Calculated properties

Ga3AlO6 (Cm, #8), Si dopant on a Ga site (site 3 of 3), 1 out of 9 by PBE+D3(BJ) (remark: doubtful: it includes the strain energy of another functional's geometry) → substitutional energy -0.46 eV
PtCu4 (Immm, #71), (001) facet, film 13.0 angstroms in thickness by SevenNet-l3i5 (machine-learned potential) → E_surf 1.83 J m-2
AgF2 (P21/c, #14), atomically thin sheet, thickness of 2 layers by PBE+D3(BJ) → electronic density of states near the Fermi level (within about 0.2 eV) 0.630 states/eV per atom
PdPtSTe (R3m, #160) by SevenNet-0 (machine-learned potential) (remark: doubtful: it includes the strain energy of another functional's geometry) → enthalpy of formation -0.27 eV/atom
NiSi, (001)-oriented slab, ~11 Å thick, outermost Ni replaced by Co by PBEsol → average nearest-neighbor distance ⟨dNN⟩ 2.247 Å, distance between the outermost atomic planes 9.380 Å, first-neighbor distance from a substitutional site to the film's host atoms 2.211 Å
RbKSn2O3 (R-3m, #166) by PBEsol → mass per unit volume 4.419 g/cm^3, average nearest-neighbor distance ⟨dNN⟩ 2.327 Å, lattice parameter along the a axis 6.095 Å, unit cell dimension c 14.37 Å, average nearest-neighbor distance around K (CN = 6) 2.971 Å, average nearest-neighbor distance around Rb (CN = 6) 3.048 Å
GaS (P-6m2, #187), atomically thin sheet, 1-layer-thick film by LDA → CBM depth below vacuum 3.84 eV
WMoS3Se (P3m1, #156), Re dopant on a Mo site, 1 out of 4 by PET-OMat-S+D3(BJ) (machine-learned potential) → substitutional energy 1.30 eV